amorphous silicon oxycarbide with 9% C and no H (modelled as Si42C10O64), reaction Si-C + H2 → Si-H + H-C of one molecule with one Si-C bond, at one 1.89 Å bond picked as typical, with the attacked Si bonded to 3 O and 1 C, and the leaving C to 4 Si at angles of 107°, 114° and 117° to the bond by PBE0-D3(BJ) on r²SCAN+rVV10 geometries (remark: barely checked against measurements; the glass is a bond-switching model; other bonds change too; probably about 0.2 eV too low, to judge by coupled cluster on molecules) => energy of the transition state with respect to the separated reactants (free molecule and glass) 3.10 eV, activation energy relative to the molecule's lowest-energy state next to the bond 3.26 eV
rutile TiO₂ supercell (8 formula units) containing 1 oxygen vacancy and 1 Mg substituting for Ti, most stable candidate in the search, 0% biaxially strained (110) layer with Cm symmetry, rutile prototype axes with b ≥ a by GGA-PBEsol (remark: not checked against measurements; for one orientation of the dopants; the cell is polar, so this may be a frozen ferroelectric's response; undoped rutile TiO2 comes out much too soft; includes local shifts around the defects) => ionic dipole moment per unit volume from formal charges 16.1 μC cm⁻²
HBr on unpassivated hexagonal La₂O₃(0001), coverage 0.83 per nm², reacted: split into Br (on La) and H (on O), 1 Br-H bond opened by ωB97M-V//r²SCAN+rVV10 (remark: not checked against measurements; other products may be lower) => reactive adsorption energy E_ads vs. gas-phase adsorbate (more negative = stronger binding) -2.13 eV
amorphous indium gallium zinc oxide with an atomic ratio of In:Ga:Zn = 5:1:3, O atom (bonded to 2 In and 2 Zn at 2.02 to 2.13 Å), no defects, quench #3 by r²SCAN with semicore states (remark: such values missed their lab check; a learned potential made the glass) => ¹⁷O quadrupolar coupling constant C_Q -2.53 MHz
Ti-doped antipolar orthorhombic Pbca ZrO₂ with 6.25% of the cation sites occupied by Ti, epitaxially strained to the (001) plane of the polar phase at 0% biaxial strain, in its own lowest-energy orientation, single Zr₃₀Ti₂O₆₄ SQS by GGA-PBEsol (remark: not checked against measurements) => short lattice constant of the pseudocubic cell 5.002 angstrom, intermediate axis length of the pseudocubic unit cell 5.030 angstrom, longest pseudocubic axis 5.249 angstrom
gas-phase reaction AlHMe2 → AlMe2 + H by a collision-limit estimate on ωB97M-V//PBE0-D3(BJ) (remark: not checked against measurements) => log10 of an upper bound on the high-pressure rate constant in s⁻¹ at 200 °C -23.6, log10 of an upper bound on the high-pressure rate constant in s⁻¹ at 300 °C -16.6, log10 of an upper bound on the high-pressure rate constant in s⁻¹ at 400 °C -11.7
rutile-structured TiO₂, (100) film at 0% biaxial strain, space group I212121, the ideal rutile cell's axes by GGA-PBEsol (remark: the same calculation in r2SCAN+rVV10 missed its lab check; its symmetry isn't settled; r2SCAN+rVV10 missed a lab check of how strain shifts anatase's soft mode; undoped rutile TiO2 comes out much too soft) => soft-mode frequency along the a axis 103 1/cm, soft phonon frequency for polarization along b 103 1/cm, frequency of the soft mode polarized along c 73 1/cm, a-axis soft-mode contribution normalized to the a-axis ionic dielectric constant 0.38, soft-mode share of the b-axis lattice permittivity 0.61, Δε_soft/ε_ion along c 0.99
polar orthorhombic (Pca21) Hf0.5Zr0.5O2 with uncompensated vacancies on 3.12% of the O sites, (111) film at +2% biaxial strain, one quasi-random Hf16Zr16O62 cell, single domain, axis 1 the long one and 3 along the polarization as counted from fluorite by LDA (remark: not checked against measurements) => d33,eff of a clamped film along the film normal -1.19 pm/V